DFT results

Q: What does DFT (r2SCAN) give for a free-standing 0.47 nm diameter [110] nanowire of TiAl [P4/mmm] (indices of the four-atom cell, 3 atoms per repeat, as Al2Ti)?
A: The bond deficit of the ideal cut normalised to the bulk bond count (r_cut = 3.37 Å) is 56 % and the undercoordinated atom fraction (as cut, before relaxation) is 100 %.

Q: What does DFT (r2SCAN) give for a suspended 1.65 nm diameter [10-10]-oriented nanowire of Os [P63/mmc, no. 194] (72 atoms per unit cell)?
A: The bond deficit of the ideal cut normalised to the bulk bond count (r_cut = 3.21 Å) is 16 % and the undercoordinated atom fraction (as cut, before relaxation) is 50 %.

Task: estimate the DFT (r2SCAN) result for a suspended 1.06 nm diameter [100]-oriented nanowire of Nb [Im-3m, no. 229] (16 atoms per unit cell).
Answer: bond deficit of the ideal cut normalised to the bulk bond count (r_cut = 3.45 Å) 27 % and undercoordinated atom fraction (as cut, before relaxation) 75 %

Task: estimate the DFT (r2SCAN) result for a suspended 0.45 nm diameter [010]-oriented nanowire of TiSi [Pnma, no. 62] (Ti2Si2 per period, 4 atoms in total).
Answer: bond deficit of the ideal cut normalised to the bulk bond count (r_cut = 3.08 Å) 50 % and undercoordinated atom fraction (as cut, before relaxation) 100 %